{"formula": "fluorine-functionalized amorphous SiO2 at a coverage of 4.1 F/nm²", "case": "tetrakis(ethylmethylamido)hafnium adsorbed, 1.45 nm² cell", "xc": "transition-state theory on ωB97M-V//r²SCAN+rVV10", "remark": "not checked against measurements; one patch of a glass that a learned potential made; the slab has a lower form", "Arrhenius activation energy of molecular desorption (250 °C) [eV]": 1.24, "log10 of the rate constant of molecular desorption in s⁻¹ (150 °C)": 7.0, "log10 of the rate constant of molecular desorption in s⁻¹ (250 °C)": 9.8, "log10 of the rate constant of molecular desorption in s⁻¹ (350 °C)": 11.7, "log10 of the rate constant of molecular desorption in s⁻¹ (450 °C)": 13.0}